Simulation summary

With r2SCAN+rVV10, we obtain for the Cl<sub>Se</sub> defect in rhombohedral Bi<sub>2</sub>Se<sub>3</sub> (Wyckoff position 6c, coordinated by 3 Bi at an average distance of 2.85 Å) a distance from the Cl atom to its nearest neighbour, Bi (charge +1) of 2.93 Å and a displacement of the Cl atom from the lattice site (charge +1) of 0.13 Å.